First-principles data

formula, case, method, remark, result
amorphous SiO2 film surface with an areal OH density of 4.1/nm², "reaction Ru(tmm)(CO)3 → Ru(tmm)(CO)2* + CO (Ru(tmm)(CO)3 = tricarbonyl(trimethylenemethane)ruthenium) at a full inhibitor layer of 1,3-dimethylimidazol-2-ylidene (bound by IMe + H* → C5H9N2*; 0.7 per nm²), 1.45 nm² cell, gas at 10 Pa", transition-state theory on optB88-vdW//r²SCAN+rVV10, "not checked against measurements; from a constrained structure, not a true saddle; one patch of a glass that a learned potential made; the slab has a lower form; with estimated vibrations", "log10 of the net turnover frequency in s⁻¹ at 150 °C, neglecting competing reactions -11.0; log10 of the net turnover frequency in s⁻¹ at 250 °C, neglecting competing reactions -9.2; log10 of the net turnover frequency in s⁻¹ at 350 °C, neglecting competing reactions -8.0"
β-Si3N4(0001) with 6.0 OH and 6.0 NH per nm², "reaction O-H* + MoCp2H2 → O-MoH2(C5H5)* + CpH (MoCp2H2 = bis(cyclopentadienyl)dihydridomolybdenum), 1.50 nm² cell, gas at 10 Pa", transition-state theory on rev-vdW-DF2//r²SCAN+rVV10, this method missed its lab check on sticking probabilities; the slab has a lower form, "log10 of the net turnover frequency in s⁻¹ at 150 °C, neglecting competing reactions -10.6; log10 of the net turnover frequency in s⁻¹ at 250 °C, neglecting competing reactions -8.8; log10 of the net turnover frequency in s⁻¹ at 350 °C, neglecting competing reactions -7.6; log10 of the net turnover frequency in s⁻¹ at 450 °C, neglecting competing reactions -6.7"
W(110) (clean surface), "reaction Ru(EtCp)2 → C14H17Ru* + H* (by C-H scission; Ru(EtCp)2 = bis(ethylcyclopentadienyl)ruthenium) at a full inhibitor layer of butylphosphonic acid (bound by BuPO3H2 → PC4H10O3* + ½ H2; 5.4 per nm²), 1.48 nm² cell, gas at 10 Pa", transition-state theory on r²SCAN+rVV10, "not checked against measurements; a structure isn't fully relaxed; from a constrained structure, not a true saddle; the final products' energy is unknown; the inhibitors move aside, over an unknown barrier; with estimated vibrations", "log10 of the net turnover frequency in s⁻¹ at 150 °C, neglecting competing reactions -64.9; log10 of the net turnover frequency in s⁻¹ at 250 °C, neglecting competing reactions -52.8; log10 of the net turnover frequency in s⁻¹ at 350 °C, neglecting competing reactions -44.6"
bare Ru(0001), "reaction [C7H5O]* + HfCl4 → Cl* + [C7H5O]HfCl3* at a full inhibitor layer of benzaldehyde (bound by benzaldehyde → C7H5O* + ½ H2; 2.5 per nm²), 1.57 nm² cell, gas at 10 Pa", transition-state theory on optB88-vdW//r²SCAN+rVV10, "not checked against measurements; an unconfirmed saddle; the product can fall back, so it assumes a further step that takes 1 s; with estimated vibrations", "log10 of the net turnover frequency in s⁻¹ at 150 °C, neglecting competing reactions -0.5; log10 of the net turnover frequency in s⁻¹ at 250 °C, neglecting competing reactions -2.3; log10 of the net turnover frequency in s⁻¹ at 350 °C, neglecting competing reactions -4.0"
amorphous HfO2 film surface with an areal OH density of 6.7/nm², "reaction AlMe2(OiPr) → AlMe(OiPr)* + Me* (AlMe2(OiPr) = isopropoxodimethylaluminium), 1.19 nm² cell, gas at 10 Pa", transition-state theory on r²SCAN+rVV10, "this method missed its lab check on sticking probabilities; includes a rearrangement of the surface; one patch of a glass that a learned potential made; the product can fall back, so it assumes a further step that takes 1 s; with estimated vibrations", "log10 of the net turnover frequency in s⁻¹ at 150 °C, neglecting competing reactions -4.4; log10 of the net turnover frequency in s⁻¹ at 250 °C, neglecting competing reactions -3.6; log10 of the net turnover frequency in s⁻¹ at 350 °C, neglecting competing reactions -3.0; log10 of the net turnover frequency in s⁻¹ at 450 °C, neglecting competing reactions -2.7"